crystal & symmetry & case & method & calculated band gap [eV] & measured \\
\hline
CaAuZn$_2$ & R3m & - & r²SCAN & 0.00 & - \\
Nb2CuC & P63/mmc & - & r²SCAN & 0.00 & - \\
In2Al2N3As & C2 & - & GW (G0W0 from HSE06) & 1.10 & - \\
ordered Sc$_{0.5}$In$_{0.5}$N & P3m1 & - & PBEsol & 1.44 & - \\
C$_6$H$_4$ClNO$_2$ & P1 & under 1 GPa & r2SCANh & 3.98 & - \\
ordered HfS$_{1.5}$Se$_{0.5}$ & Pm & - & HSE06 & 1.57 & - \\
tungsten trioxide (WO$_3$) & P$\bar{4}$2$_1$m & (001) biaxial strain, ε$_∥$ = +1.5%, ε$_⊥$ = 0 & B3LYP & 3.21 & unstrained WO3 (P21/c): band gap = 2.7 eV (indirect) \\
Cs$_2$Li$_3$AgCl$_4$I$_2$ & P1 & - & HSE06 & 4.85 & - \\
SrSnSe2 & R-3m & - & evGW@r2SCAN & 1.74 & - \\
Mg$_5$OTe$_4$ & I$\bar{4}$m2 & - & r2SCAN50 & 5.51 & - \\
ordered Si$_{0.125}$Ge$_{0.875}$ & P$\bar{4}$m2 & -1% strain applied along the [110] axis & HISS & 1.10 & - \\
InSn$_3$C$_3$N & Pm & - & HSE06 & 1.36 & - \\